First-principles data

[r2SCAN+rVV10] CsNa2Pb2Br7 (space group I4/mmm, No. 139): energy of formation = -1.46 eV/atom
[HSE06] NbCl4F (space group P-1, No. 2): calculated least direct gap = 3.72 eV, calculated band gap with spin-orbit coupling = 3.69 eV